DFT results

| Crystal | Space group | Theory | ΔE_mix vs. Pnnm In4Se3 and Pnnm In4S3 [meV atom⁻¹] |
|---|---|---|---|
| In16Se5S7 | Pm | LDA | 4.204 |